Q: What does LDA give for hexagonal NbP (space group P-6m2, no. 187)?
A: The elastic stiffness constant C13 is 164.0 GPa, the elastic stiffness constant C33 is 424.8 GPa, the elastic stiffness constant C44 is 203.9 GPa, the Poisson's ratio (Hill) is 0.253, the longitudinal wave velocity of the polycrystalline aggregate is 7.427 km s⁻¹ and the polycrystalline shear wave velocity is 4.274 km s⁻¹.

Q: What does SevenNet-l3i5 (machine-learned potential) give for trigonal SnPdAuIn (space group P3m1, no. 156)?
A: The heat of formation is -0.37 eV/atom.